Crystal	Space group	Case	Method	Result	expt.
Cs2InBiI6	No. 146	-	optB88-vdW	theoretical lowest direct band-gap energy E_dir 0.559 eV	-
La2PbI2	No. 166	biaxially strained by +1% in the (001) plane, cell otherwise fixed	M05-2X	theoretical lowest direct band-gap energy E_dir 3.129 eV; median optical transition energy 6.122 eV	-
C10H10Cl2HgN6O2	No. 2	at p = 0.5 GPa	HSE06+D3	theoretical lowest direct band-gap energy E_dir 3.783 eV	-
C2F6Hg2O6S2	No. 2	at p = 3 GPa	mBJ	theoretical lowest direct band-gap energy E_dir 4.515 eV	-
Sb2SnTeSe4	P1	-	OFR2	theoretical lowest direct band-gap energy E_dir 1.179 eV	-
RbBrCl2	No. 166	-	GW (G0W0 from PBE)	theoretical lowest direct band-gap energy E_dir 5.287 eV	-
Cu2CdHfSe4	No. 121	under uniaxial strain of +0.5% in the [001] direction	GLLB-SC	theoretical lowest direct band-gap energy E_dir 2.305 eV	-
C6H3F3	No. 15	at p = 3 GPa	HSE06+D3	theoretical lowest direct band-gap energy E_dir 5.519 eV	-
Al3GaO4	No. 5	(001) biaxial strain, ε = -2%	GGA-PBEsol	theoretical lowest direct band-gap energy E_dir 2.322 eV	-
HfPtS4	No. 12	-	HSE06+D3(BJ)	theoretical lowest direct band-gap energy E_dir 1.823 eV	-
ScSb3Se4Te2	No. 8	under uniaxial strain of -1% in the [010] direction	mTASK	theoretical lowest direct band-gap energy E_dir 1.501 eV	-
MgCd3SeTe3	No. 156	-	HSE	theoretical lowest direct band-gap energy E_dir 1.438 eV; median optical transition energy 5.535 eV	-
Mg2Hg2SSe3	No. 156	in the Mg2Cd2SSe3 lattice	HSE	theoretical lowest direct band-gap energy E_dir 1.039 eV; polycrystalline shear modulus in the Voigt-Reuss-Hill approximation 16.67 GPa; E_Hill 45.36 GPa; C11 78.25 GPa; C12 46.45 GPa; C13 38.23 GPa	-
IrBiS	P213	-3.6% uniaxial strain along [001]	r²SCAN	theoretical lowest direct band-gap energy E_dir 1.272 eV	-
wurtzite magnesium selenide	No. 186	under uniaxial strain of -1.5% in the [1-100] direction	LDA	theoretical lowest direct band-gap energy E_dir 2.445 eV	unstrained MgSe (zinc blende, F-43m): band gap = 4.05 eV (300 K)
post-aragonite calcium carbonate	-	at p = 6 GPa	DD-RSH-CAM	theoretical lowest direct band-gap energy E_dir 8.797 eV	-
n-butane (C4H10)	-	-	MGGAC	theoretical lowest direct band-gap energy E_dir 8.132 eV	-
Ge3SeTe2	P-3m1	-	rSCAN	theoretical lowest direct band-gap energy E_dir 0.246 eV	-
BaPbSn2O6	Amm2	+1% biaxial strain in the (001) plane, other dimensions held	HSE06@PBE	theoretical lowest direct band-gap energy E_dir 2.501 eV	-
BaBe2ZnB2O6F2	P-3	-	HSE	theoretical lowest direct band-gap energy E_dir 7.416 eV	-
SbSeO	No. 139	-	HSE	theoretical lowest direct band-gap energy E_dir 0.632 eV	-
CdSc2SnO6	R3	-	DD-RSH-CAM	theoretical lowest direct band-gap energy E_dir 5.272 eV	-
alpha-triphosphorus pentanitride	No. 15	-	HSE	theoretical lowest direct band-gap energy E_dir 5.377 eV	-
BeCdHgTe3	No. 8	-	MN12-SX	theoretical lowest direct band-gap energy E_dir 1.490 eV; directional harmonic mean hole mass ⟨1/m_h*⟩⁻¹ 0.248 mₑ	-